Computed values

We ran r²SCAN on Si substituting for Al in YPd2Al in P63/mmc (1 in 8) and found that its density of states within about 0.4 eV of the Fermi level is 0.511 states/eV per atom. We ran LDA on UMn4P2 in P42/mnm and found that its density of states within about 0.4 eV of the Fermi level is 1.465 states/eV per atom. When Ni substituting for Co in CoPdCuSn in P3m1 (1 in 9) is calculated with SG4, the density of states within about 0.4 eV of the Fermi level is 0.977 states/eV per atom. We ran r²SCAN on the point defect S_O in Cu3BiO4 in Pm-3n (substituted fraction x = 1/16) and found that its density of states within about 0.4 eV of the Fermi level is 0.408 states/eV per atom.